Calculated properties

| Compound | Space group | Method | Remark | Magnetization M [Bohr magnetons per atom] |
|---|---|---|---|---|
| CeThO4 | R-3m | r2SCAN+rVV10 | - | 0.0 |
| alpha-PtO2 | P-3m1 | r2SCAN+D4 | - | 0.0 |
| CrCaBa2O6 | Fm-3m | r2SCAN+U | - | 0.0 |
| WNb3B4 | Amm2 | r2SCAN | - | 0.0 |
| NaCuZnS2 | P3m1 | r2SCAN | - | 0.0 |
| L12 ZnPt3 | Pm-3m | PBE | - | 0.0 |
| Sn2Ca5S8 | Immm | r2SCAN | - | 0.0 |
| ZnCaOS | P6_3mc | r2SCAN | - | 0.0 |
| ZnSrO2 | Pnma | r2SCAN | - | 0.0 |
| Mg10Pd9Au2 | I4/mmm | r2SCAN | - | 0.0 |
| Ni4YCsAs4 | P4/mmm | r2SCAN | - | 0.0 |
| Ir3Te6Se2 | R-3 | r2SCAN | - | 0.0 |
| Al2Ba3Si2H4 | R-3m | r2SCAN+rVV10 | - | 0.0 |
| HgCs2F4 | I4/mmm | rev-vdW-DF2 | - | 0.0 |
| ScCl | R-3m | r2SCAN+rVV10 | the magnetic order is undecided | 0.4 |
| LiB4O2N3 | Fmm2 | r2SCAN+rVV10 | - | 0.0 |